[revPBE] Cr3Si (space group Fm-3m), +2% biaxial strain in the (110) plane (remark: doubtful): electronic density of states near the Fermi level (within about 0.2 eV) = 0.619 states/eV per atom, avg. Fermi velocity vF = 2.565 10⁵ m/s, spin polarization near EF = -55.40 %, largest single-site spin moment (m_max) = 1.415 Bohr magnetons
[vdW-DF2] NiPtSi (space group F-43m), (110) biaxial strain, ε∥ = +3%, ε⊥ = 0: electronic density of states near the Fermi level (within about 0.2 eV) = 0.534 states/eV per atom, avg. Fermi velocity vF = 5.569 10⁵ m/s
[LAK] PtCo4Ge (space group P-6m2), at the lattice parameters of Co4NiGe: electronic density of states near the Fermi level (within about 0.2 eV) = 0.804 states/eV per atom, spin polarization near EF = -67.16 %, largest single-site spin moment (m_max) = 1.951 Bohr magnetons
[PBE+D3(BJ)] Sb (space group P63/mmc): electronic density of states near the Fermi level (within about 0.2 eV) = 0.665 states/eV per atom, avg. Fermi velocity vF = 11.26 10⁵ m/s, relative total energy (R-3m phase taken as zero) = 218.0 meV/atom
[PBE] L12 PdFe3 (space group Pm-3m): electronic density of states near the Fermi level (within about 0.2 eV) = 1.095 states/eV per atom, spin polarization near EF = -77.86 %, largest single-site spin moment (m_max) = 2.754 Bohr magnetons
[PBEsol] Hf6CN3 (space group Pm), (100) biaxial strain, ε∥ = +1.5%, ε⊥ = 0: electronic density of states near the Fermi level (within about 0.2 eV) = 0.522 states/eV per atom, elastic strain energy = 9.906 meV/atom, mean in-plane stress (negative in compression) = 7.548 GPa
[PBEsol] Re2N3F3 (space group C2) (remark: doubtful): electronic density of states near the Fermi level (within about 0.2 eV) = 0.124 states/eV per atom
[LDA (VWN)] B2 CoTi, -2.25% strain applied along the [111] axis (remark: doubtful): electronic density of states near the Fermi level (within about 0.2 eV) = 1.384 states/eV per atom, avg. Fermi velocity vF = 3.193 10⁵ m/s
[PBEsol] AlNaSi (space group P4/nmm), +1.5% isotropic strain within the (001) plane: electronic density of states near the Fermi level (within about 0.2 eV) = 0.137 states/eV per atom, elastic strain energy = 2.441 meV/atom, mean in-plane stress (negative in compression) = 1.495 GPa
[PBEsol] MoCrN2 (space group Pmm2), +2% isotropic strain within the (001) plane: electronic density of states near the Fermi level (within about 0.2 eV) = 0.688 states/eV per atom, avg. Fermi velocity vF = 3.303 10⁵ m/s
[PBEsol] PbAl2SrO6 (space group P4/mmm), pressure: 6 GPa: electronic density of states near the Fermi level (within about 0.2 eV) = 0.505 states/eV per atom
[PBEsol] InBSb2 (space group P3m1): electronic density of states near the Fermi level (within about 0.2 eV) = 0.248 states/eV per atom, avg. Fermi velocity vF = 5.110 10⁵ m/s, Hill shear modulus = 21.56 GPa, VRH-averaged elastic modulus E = 57.45 GPa, C11 = 74.14 GPa, C12 = 37.06 GPa